First-principles data

Crystal; Symmetry; Theory; Result
Ta2Sr2Ba4O11; Cm, no. 8; HSE; "computed least direct gap 4.70 eV; density 6.41 g/cm³; energy above competing phases 15 meV/atom"
Bi4Ag3La3; I-43d, no. 220; GGA-PBE; volume 28.6 Å³ per atom
Al2CaSe4; Ama2, no. 40; HSE; computed band gap 3.64 eV
LiGaS2; Pna21; r2SCANh; formation energy -1.22 eV per atom